Within PBE, the (110) surface of B2 CoFe (Pm-3m) (9.9 Å film) (remark: doubtful: it includes the strain energy of another functional's geometry) is found to have a surface energy σ of 2.26 J/m2.

Within PET-OMAD-S (machine-learned potential), the (010) face of Ta3Hf (Cmmm) (4.7 Å thick film) is found to have a surface energy σ of 2.20 J/m2.

The (100) face of BiGaNi2 (Pmn21) (8.1 Å thick film) was studied in vdW-DF-C09 (remark: doubtful: it includes the strain energy of another functional's geometry), where its surface energy σ equals 1.47 J/m2.

Within PBEsol, the (001) surface of TiGeSi (C2/c) (8.7 Å film) (remark: doubtful: it includes the strain energy of another functional's geometry) is found to have a surface energy σ of 1.94 J/m2.

The (10-10) face of AlNb2C MAX phase (P63/mmc) (8.1 Å thick film) was studied in r2SCAN (remark: doubtful: it includes the strain energy of another functional's geometry), where its surface energy σ equals 2.93 J/m2.

Within MACE-MPA-0 (machine-learned potential), the (10-10) face of AlGaInAs3 (P63mc) (10.6 Å thick film) is found to have a surface energy σ of 0.47 J/m2.

Within rigid-ion Morse (force field), the (100) face of MgGeO3 (magnesium metagermanate) (C2/m) (12.4 Å thick film) is found to have a surface energy σ of 0.71 J/m2.

Within PBE, the (010) face of TaLi2SbN4 (C2/m) (6.1 Å thick film) is found to have a surface energy σ of 1.49 J/m2.

The (10-11) face of AlGaO3 (R-3) (4.0 Å thick film) was studied in SevenNet-l3i5 (machine-learned potential), where its surface energy σ equals 1.09 J/m2.

The (001) face of KSbSe2 (P2/c) (18.8 Å thick film) was studied in rev-vdW-DF2 (remark: doubtful: it includes the strain energy of another functional's geometry), where its surface energy σ equals 0.23 J/m2.

Within MACE-MPA-0 (machine-learned potential), the (11-20) face of ordered Ga0.8Al0.2P (R3m) (3.8 Å thick film) is found to have a surface energy σ of 0.69 J/m2.

Within PET-MAD-S 1.6 (machine-learned potential), the (11-20) face of ordered ZnS0.6Se0.4 (R3m) (5.8 Å thick film) is found to have a surface energy σ of 0.50 J/m2.

The (110) face of B2 cesium chloride (14.4 Å thick film) was studied in revPBE (remark: doubtful: it includes the strain energy of another functional's geometry), where its surface energy σ equals 0.05 J/m2.

The (010) face of ordered Ge0.5Sn0.5O2 (Cmmm) (13.1 Å thick film) was studied in PBEsol, where its surface energy σ equals 1.11 J/m2.

The (11-20) face of PdRb2C2 (P-3m1) (5.3 Å thick film) was studied in PBE (remark: doubtful: it includes the strain energy of another functional's geometry), where its surface energy σ equals 0.26 J/m2.

Within PBEsol, the (100) face of MgNaAs (P4/nmm) (10.9 Å thick film) is found to have a surface energy σ of 0.65 J/m2.